Simulation summary

Calculations on RuCp2 adsorbed on fluorinated MgO(111), with 13.1 bridging F per nm² (adsorbed without dissociation, 1.09/nm²) with r2SCAN+rVV10 yield a shortest nonbonded distance from adsorbate C to surface Mg of 3.75 Å.